| compound | case | theory | remark | segregation energy from its most stable site in bulk RuAl (negative if bound) [eV] |
|---|---|---|---|---|
| C occupying an interstitial site at an asymmetric Σ = 75 grain boundary (52.2°, boundary planes (3 -4 0) and (2 -11 10)) in CsCl-type RuAl | site ranked 2 of 125 from the most stable by a learned potential, 0.75 solute atoms per nm² | PBEsol | not checked against measurements | -1.44 |